crystal; symmetry; case; theory; remark; result
Ge2Te5; C2/m; +3.6% shear strain between [100] and [010]; HSE06; -; "average nearest-neighbor distance 2.733 Å; minimum first-shell coordination distance d_min of Te 2.639 Å; distance from Te to its farthest first-shell neighbor 3.305 Å"
Ba4Ta2O9; P6_3/m; +2.4% uniaxial strain along [1-100], other dimensions held; HSE06; -; "average nearest-neighbor distance 2.154 Å; minimum first-shell coordination distance d_min of Ta 1.895 Å; distance from Ta to its farthest first-shell neighbor 1.899 Å"
TaVMo; Imma; +2.4% shear strain between [010] and [001]; r2SCAN; -; "average nearest-neighbor distance 2.691 Å; minimum first-shell coordination distance d_min of Mo 2.542 Å; distance from Mo to its farthest first-shell neighbor 2.585 Å"
HfZr2S3Te3; Cm; +2.4% biaxial strain in the (001) plane, other dimensions held; r²SCAN+D3(BJ); -; "average nearest-neighbor distance 2.661 Å; minimum first-shell coordination distance d_min of S 2.497 Å; distance from S to its farthest first-shell neighbor 2.632 Å"
YCrO3; Pnma; +1.6% uniaxial strain along [100], other dimensions held; r2SCAN; not the ground state; "average nearest-neighbor distance 2.045 Å; minimum first-shell coordination distance d_min of Y 2.238 Å; distance from Y to its farthest first-shell neighbor 2.654 Å"
TaGeBi; P4/nmm; on the lattice of TaGeSb; r2SCAN; -; "average nearest-neighbor distance 2.745 Å; Bi-site bond length averaged over the 9 nearest neighbours 3.096 Å"
Hf2N2Se; P6_3/mmc; +1.6% biaxial strain in the (0001) plane, other dimensions held; r2SCAN; -; "average nearest-neighbor distance 2.296 Å; minimum first-shell coordination distance d_min of Hf 2.141 Å; distance from Hf to its farthest first-shell neighbor 2.155 Å"
WNbSeTe3; P3m1; +1.5% shear strain between [1-100] and [11-20]; r²SCAN+rVV10; -; "average nearest-neighbor distance 2.713 Å; minimum first-shell coordination distance d_min of W 2.583 Å; distance from W to its farthest first-shell neighbor 2.732 Å"
ordered Al0.5Ga0.5Se; Cm; on the lattice of AlGaTe2; HSE06+D3; -; "average nearest-neighbor distance 2.495 Å; Se-site bond length averaged over the 3 nearest neighbours 2.557 Å"
Mg2Cd4Se2S3Te; Cm; +1.8% shear strain between [100] and [010]; HSE06; -; "average nearest-neighbor distance 2.547 Å; minimum first-shell coordination distance d_min of Se 2.583 Å; distance from Se to its farthest first-shell neighbor 2.674 Å"
ordered Mg0.75Zn0.25S0.5Se0.5; P3m1; on the lattice of Cd3ZnS2Se2; r2SCAN; -; "average nearest-neighbor distance 2.530 Å; Mg-site bond length averaged over the 4 nearest neighbours 2.569 Å"
CuBeSe2; I-42d; +1% uniaxial strain along [110], other dimensions held; r2SCAN; -; "average nearest-neighbor distance 2.273 Å; minimum first-shell coordination distance d_min of Cu 2.378 Å; distance from Cu to its farthest first-shell neighbor 2.381 Å"
Sc3Sb2Te; P6_3/mmc; +2% uniaxial strain along [1-100], other dimensions held; r2SCAN; -; "average nearest-neighbor distance 2.930 Å; minimum first-shell coordination distance d_min of Te 3.044 Å; distance from Te to its farthest first-shell neighbor 3.066 Å"
HfZr2Se6; P-31c; +2% biaxial strain in the (0001) plane, other dimensions held; r²SCAN+D3(BJ); -; "average nearest-neighbor distance 2.685 Å; minimum first-shell coordination distance d_min of Zr 2.707 Å; distance from Zr to its farthest first-shell neighbor 2.707 Å"
TiWCSi; R3m; on the lattice of ZrWCSi; r2SCAN; -; "average nearest-neighbor distance 2.302 Å; Ti-site bond length averaged over the 3 nearest neighbours 2.179 Å"
KNi2Sb2P2; Immm; +3% shear strain between [010] and [001]; r2SCAN; -; "average nearest-neighbor distance 2.463 Å; minimum first-shell coordination distance d_min of Sb 2.508 Å; distance from Sb to its farthest first-shell neighbor 2.601 Å"